Simulation summary

Within B2GP-PLYP-D3(BJ)//ωB97X-D3(BJ), the gas-phase dissociative ionization e⁻ + InCl3(NCMe) → InCl2(NCMe) + Cl⁺ + 2 e⁻ (NCMe: acetonitrile) (remark: not checked against measurements) is found to have a thermodynamic threshold (T = 0 K) of 16.84 eV.

the gas-phase dissociative electron attachment e⁻ + SiHFI → SiHF + I⁻ was studied in PBE0-D3(BJ)//ωB97X-D3(BJ) (remark: not checked against measurements), where its thermodynamic threshold (T = 0 K) equals -0.82 eV.

Within ωB97M-V//ωB97X-D3(BJ), dissociative ionization of gaseous SH by electron impact to give S + H⁺ + 2 e⁻ (remark: not checked against measurements) is found to have a thermodynamic threshold (T = 0 K) of 17.13 eV.

Within PBE0-D3(BJ)//ωB97X-D3(BJ), the gas-phase ion-pair formation e⁻ + Fe(CO)4(NH3) → Fe(CO)3(NH3)⁻ + CO⁺ + e⁻ (remark: not checked against measurements; the double hybrid and the other functionals disagree) is found to have a thermodynamic threshold (T = 0 K) of 14.46 eV.

Within CCSD(T)//ωB97X-D3(BJ), the gas-phase ion-pair formation e⁻ + GaOCl → GaO⁺ + Cl⁻ + e⁻ (remark: not checked against measurements) is found to have a thermodynamic threshold (T = 0 K) of 10.25 eV.

Within CCSD(T)//ωB97X-D3(BJ), gas-phase CH₂F⁺ formation via e⁻ + CH₂FCF₂ → CF₂ + CH₂F⁺ + 2e⁻ (parent molecule: 1,1,2-trifluoroethyl radical) (remark: not checked against measurements) is found to have a thermodynamic threshold (T = 0 K) of 11.33 eV.

Within ωB97M-V//ωB97X-D3(BJ), the gas-phase dissociative electron attachment e⁻ + AsH2(vinyl) → AsH(vinyl)⁻ + H (remark: not checked against measurements) is found to have a thermodynamic threshold (T = 0 K) of 1.72 eV.

Within PBE0-D3(BJ)//ωB97X-D3(BJ), the gas-phase dissociative ionization e⁻ + ZnEt2(NCMe) → ZnEt(NCMe)⁺ + C2H5 + 2 e⁻ (NCMe: acetonitrile) (remark: not checked against measurements) is found to have a thermodynamic threshold (T = 0 K) of 7.48 eV.

Within r2SCAN-D4//ωB97X-D3(BJ), the gas-phase dissociative electron attachment e⁻ + Ir(NMe2)2 → Ir(NMe2) + NMe2⁻ (remark: not checked against measurements) is found to have a thermodynamic threshold (T = 0 K) of 3.03 eV.

the reaction Co(O₂CH)(g) + e⁻ → Co⁻(g) + O₂CH(g) was studied in B2GP-PLYP-D3(BJ)//ωB97X-D3(BJ) (remark: not checked against measurements; spin-contaminated; an electronic state is unsure), where its thermodynamic threshold (T = 0 K) equals 2.66 eV.

the electron-attachment-induced cleavage of vapor-phase SnOF₂ into neutral SnF₂ and the atomic oxygen anion was studied in ωB97M-V//ωB97X-D3(BJ) (remark: not checked against measurements), where its thermodynamic threshold (T = 0 K) equals 0.33 eV.

Within ωB97M-V//ωB97X-D3(BJ), electron-attachment-induced AsH₃ loss from gas-phase YCl₃(AsH₃) giving YCl₃⁻ (remark: not checked against measurements) is found to have a thermodynamic threshold (T = 0 K) of -0.74 eV.

the polar dissociation of an isolated CrOF molecule to CrF⁺ and O⁻ by electron impact was studied in PBE0-D3(BJ)//ωB97X-D3(BJ) (remark: not checked against measurements), where its thermodynamic threshold (T = 0 K) equals 11.59 eV.

the gas-phase dissociative ionization e⁻ + GeMe3(NMe2) → GeMe3⁺ + NMe2 + 2 e⁻ was studied in ωB97M-V//ωB97X-D3(BJ) (remark: not checked against measurements), where its thermodynamic threshold (T = 0 K) equals 9.47 eV.

Within PBE0-D3(BJ)//ωB97X-D3(BJ), the gas-phase dissociative ionization e⁻ + In(NEtMe)3 → In(NEtMe)2 + NEtMe⁺ (rearranged) + 2 e⁻ (remark: not checked against measurements) is found to have a thermodynamic threshold (T = 0 K) of 7.42 eV.

Within B2GP-PLYP-D3(BJ)//ωB97X-D3(BJ), the gas-phase ion-pair formation e⁻ + AlBrI2 → AlI2⁺ + Br⁻ + e⁻ (remark: not checked against measurements) is found to have a thermodynamic threshold (T = 0 K) of 7.95 eV.